DFT results

r2SCAN gives the (11-21) surface of Pd6SnSi2 (space group P-6) an O adsorption energy (r2SCAN) of 0.17 eV, a ΔE<sub>ads</sub>(CO) at the r²SCAN level of -1.40 eV and a difference in adsorption energy (O minus CO) at the r2SCAN level of 1.56 eV.

r2SCAN gives the tetragonal Fe1 Ga1 (1 0 1) surface (space group P4/mmm) (slab: large) an O adsorption energy (r2SCAN) of -0.13 eV.

r2SCAN predicts that the tetragonal Co5 Pt4 (3 0 1) surface (space group I4/mmm) has an O adsorption energy (r2SCAN) of -0.09 eV.

r2SCAN predicts that the rhombohedral Fe3 Mn3 N7 Os1 (21-31) surface (space group R3) (slab: large) has an O adsorption energy (r2SCAN) of 0.18 eV.

r2SCAN predicts that the cubic Mg4 P6 Rh7 (1 1 1) surface (space group Im-3m) has an O adsorption energy (r2SCAN) of 0.08 eV, a ΔE<sub>ads</sub>(CO) at the r²SCAN level of -1.41 eV and a difference in adsorption energy (O minus CO) at the r2SCAN level of 1.50 eV.

r2SCAN predicts that the orthorhombic As1 Mn3 (0 1 0) surface (space group Cmcm) (slab: large) has an O adsorption energy (r2SCAN) of 1.13 eV.

r2SCAN predicts that the hexagonal As1 Ni2 Te2 (0001) surface (space group P6<sub>3</sub>/mmc) (slab: large) has an O adsorption energy (r2SCAN) of 2.24 eV, a ΔE<sub>ads</sub>(OH) at the r²SCAN level of 1.31 eV and a difference in adsorption energy (O minus OH) at the r2SCAN level of 0.93 eV.

r2SCAN gives the post-perovskite NaIrO<sub>3</sub> (0 1 0) surface (slab: large) an O adsorption energy (r2SCAN) of 3.00 eV.

r2SCAN predicts that the tetragonal Al1 Fe1 Pt2 (1 1 1) surface (space group P4/mmm) has an O adsorption energy (r2SCAN) of -0.30 eV, a C adsorption energy (r2SCAN) of 3.27 eV and a difference in adsorption energies (C minus O) at the r²SCAN level of 3.56 eV.

r2SCAN gives the orthorhombic Fe1 Ni2 (1 0 1) surface (space group Immm) (slab: large) an O adsorption energy (r2SCAN) of -0.33 eV.

r2SCAN predicts that the tetragonal Cr1 Fe2 Pt4 (1 0 7) surface (space group I4/mmm) (slab: large) has an O adsorption energy (r2SCAN) of -0.73 eV.

r2SCAN predicts that the monoclinic As15 Cu8 O48 Te1 (0 0 1) surface (space group C2) (slab: large) has an O adsorption energy (r2SCAN) of 3.61 eV.

r2SCAN gives the orthorhombic Ag5 Cu1 Pt3 (0 0 1) surface (space group Cmcm) (slab: large) an O adsorption energy (r2SCAN) of 1.34 eV, a ΔE<sub>ads</sub>(OH) at the r²SCAN level of 0.48 eV and a difference in adsorption energy (O minus OH) at the r2SCAN level of 0.86 eV.

r2SCAN predicts that the trigonal Ag6 C1 V2 (0001) surface (space group P-3m1) (slab: large) has an O adsorption energy (r2SCAN) of 1.89 eV.

r2SCAN predicts that the orthorhombic Al1 Fe5 Rh4 (0 0 1) surface (space group Amm2) (slab: large) has an O adsorption energy (r2SCAN) of -0.45 eV.

r2SCAN predicts that the hexagonal Bi1 Pd2 Te2 (0001) surface (space group P6<sub>3</sub>/mmc) has an O adsorption energy (r2SCAN) of 2.15 eV, a ΔE<sub>ads</sub>(OH) at the r²SCAN level of 1.14 eV and a difference in adsorption energy (O minus OH) at the r2SCAN level of 1.01 eV.

r2SCAN gives the trigonal N11 Na1 Nb4 Sc2 Ti4 (0001) surface (space group P-3m1) an O adsorption energy (r2SCAN) of 0.45 eV.

r2SCAN predicts that the (010) surface of FeCo2 (space group Fmmm) (slab: large) has an O adsorption energy (r2SCAN) of -0.38 eV.

r2SCAN gives the (0001) surface of CoPt (space group P63/mmc) (slab: large) an O adsorption energy (r2SCAN) of 1.39 eV.

r2SCAN predicts that the (112) surface of Ni3Cu (space group I4/mmm) has an O adsorption energy (r2SCAN) of -0.05 eV.

r2SCAN gives the tetragonal Co3 Pd4 Rh2 (0 0 1) surface (space group I4/mmm) an O adsorption energy (r2SCAN) of 1.43 eV.

r2SCAN predicts that the CuAl2-type diiron boride (2 1 1) surface (slab: large) has an O adsorption energy (r2SCAN) of -0.74 eV.